First-principles data

With rev-vdW-DF2, we obtain for CH3C(CH2)NH2 adspecies on the Al termination of CuAl2(001) (theta phase) a shortest bond from adsorbate C to surface Al of 2.01 Å, a shortest bond from adsorbate N to surface Al of 2.04 Å, a C-C bond length within the adsorbate of 1.53 Å and a C-N bond length within the adsorbate of 1.52 Å.
With rev-vdW-DF2, we obtain for CH3CHCH2 on the Al-terminated (100) surface of RuAl a shortest bond from adsorbate C to surface Al of 2.03 Å, a longest C-H bond length within the adsorbate of 1.12 Å and a longest C-C bond length within the adsorbate of 1.56 Å.
Calculations on C2H5 adsorbed on Al/Sc-terminated Al3Sc(111) with rev-vdW-DF2 yield a shortest bond from adsorbate C to surface Al of 2.14 Å, a shortest bond from adsorbate C to surface Sc of 2.46 Å, a longest C-H bond length within the adsorbate of 1.12 Å and a C-C bond length within the adsorbate of 1.53 Å.